Simulation summary

compound; symmetry; case; theory; result; observed
cubic ordered Hg0.25Zn0.75Te; No. 215; -; DFT-HSE06; "calculated least direct gap 1.59 eV; calculated band gap with spin-orbit coupling 1.29 eV"; -
(111) MnP-type platinum monosilicide surface; -; -; DFT-r2SCAN; work function 5.15 eV; PtSi (Pnma): work function = 5.4 eV (approximate mid-value of reported values)
CO2; Cmce; -; DFT-HSE06; calculated least direct gap 9.05 eV; -
orthorhombic LaMg5Ni2; No. 71; -; DFT-r2SCAN; "shear modulus 22 GPa; Young's modulus 58 GPa"; -
orthorhombic SeY2Zn; No. 63; -; DFT-HSE06; calculated band gap 0.00 eV; -
Zn3TeS2; I-4m2; -; r2SCAN+rVV10; net magnetic moment 0.00 μB/atom; -
(102) tetragonal LaNi2P2 surface; No. 139; NM calculation; DFT-PBEsol; surface energy 1.16 J/m2; -
(100) orthorhombic CrTe26Zr27 surface; No. 38; -; DFT-r2SCAN; surface energy 1.30 J/m2; -